First-principles data

Task: estimate the PBEsol result for InAlN2 [No. 166].
Answer: calculated energy gap 1.93 eV
In the lab, Al0.5In0.5N (alloy, wurtzite, P63mc) shows an optical gap of 2.56 eV (film, sputtered on sapphire, degenerate n-type 10^20-10^21 cm-3, Burstein-Moss shifted).

Q: What does LDA give for CdSiAsCl [P3m1] (at 4 GPa)?
A: The calculated energy gap is 0.00 eV.

Task: estimate the LDA result for AlIn [No. 123].
Answer: calculated energy gap 0.00 eV

Q: What does PBEsol give for a sheet of SnGeSSe (uniaxial strain of +1% parallel to the shortest primitive vector) (remark: doubtful: the k-points may have missed a band edge, or a crossing of bands)?
A: The calculated energy gap is 0.95 eV.

Q: What does HSE06 give for SiO2 [No. 154] (under 9 GPa)?
A: The calculated energy gap is 8.28 eV.
In experiments on SiO2 (quartz, P3121) at ambient pressure, the band gap is 9.0 eV (approximate).

Q: What does r2SCAN give for Ti4CN3 [No. 65] (+2% equibiaxial strain in (001))?
A: The calculated energy gap is 0.00 eV.

Task: estimate the HSE06@PBE result for PbSrHfSnO6 [No. 47] (under 12 GPa).
Answer: calculated energy gap 4.67 eV

Q: What does SCAN give for Sc3Y2Al3N8 [No. 8]?
A: The calculated energy gap is 1.28 eV.